DFT results

We ran PBEsol on ordered Mg0.5Zn0.5O [Pmc21] ([100] axis strained uniaxially by +1%) and found that its lowest q = 0 optical phonon frequency ν_opt (minus sign if imaginary) is 97.61 1/cm, its one-third of the trace of the high-frequency dielectric tensor is 3.772 and its mean long-wavelength refractive index is 1.942.
We ran PBE on β-brass (CuZn) (remark: doubtful) and found that its average band velocity magnitude at EF is 13.44 10⁵ m/s.
We ran r²SCAN+rVV10 on ZrVN2 [P-6m2] (remark: doubtful) and found that its average band velocity magnitude at EF is 3.059 10⁵ m/s.
We ran r2SCAN on GaAl2PAs2 [I-4m2] (under biaxial strain of +3% in the (001) plane, other dimensions fixed) and found that its computed Eg is 1.53 eV.
We ran PBE on Pb3ZrTi2O9 [P4mm] (under biaxial strain of +2.4% in the (100) plane, other dimensions fixed) (remark: doubtful) and found that its mh* (harmonic average over directions) is 0.741 m₀.
When Hf3TaTi2N6 [C2/m] is calculated with r2SCAN, the avg. NN distance at the Ta site (6 neighbors) is 2.219 Å.
We ran LDA on laurite (ruthenium disulfide) and found that its formation enthalpy is -0.86 eV atom⁻¹. Experiment gives it a formation enthalpy of -49.2 kcal/mol (298 K).
When cubic calcium zirconate [Pm-3m] (under an applied pressure of 3 GPa) is calculated with PBEsol (remark: doubtful), the mh* (harmonic average over directions) is 1.247 m₀.
When AlGa2PAs2 [Imm2] is calculated with r2SCAN, the bulk elastic modulus is 79 GPa.
We ran PET-OMAD-S (machine-learned potential) on CaLaLi4Ge4 [C2/m] and found that its formation enthalpy is -0.55 eV atom⁻¹.
We ran PBE on polydymite (trinickel tetrasulfide) and found that its mean density of states in a window of roughly ±0.4 eV centred on EF is 0.608 states/eV per atom.
When Na2CoMnO4 [P-3m1] is calculated with SevenNet-0 (machine-learned potential), the lowest q = 0 optical phonon frequency ν_opt (minus sign if imaginary) is -333.9 1/cm.